compound & symmetry & functional & remark & result \\
\hline
Ba4Cr3Ni5As8 & C2 & r²SCAN & - & net magnetization 0.00 μB/atom \\
LiZnGa₃P₄ & P4̄3m, No. 215 & r²SCANh & - & calculated band gap 2.22 eV \\
YTaN₃ & Pbam, No. 55 & r²SCAN & - & calculated density 7.99 g/cm^3; E_compound − E_competing phases 98 meV/atom; cohesive energy 6.68 eV/atom \\
TbPdGe2 & Immm & r²SCAN & - & formation energy from the elements -0.82 eV/atom \\
Rb₃MnO₄ & P2₁/m, No. 11 & r²SCAN+U & the magnetic order is undecided & largest local moment 1.55 μB; saturation magnetization 0.14 T; min(E_non-FM) − EFM 0.0 meV per magnetic atom \\
LuGeCl₇ & R3̄, No. 148 & HSEsol & - & V/N 39.5 Å3/atom \\
KCuTe₂ & P4/nmm, No. 129 & r²SCAN & - & shear modulus 12 GPa; Young's modulus of elasticity 32 GPa \\
CrVTe₂I & Pnma, No. 62 & r²SCAN+rVV10 & - & E_compound − E_competing phases 34 meV/atom \\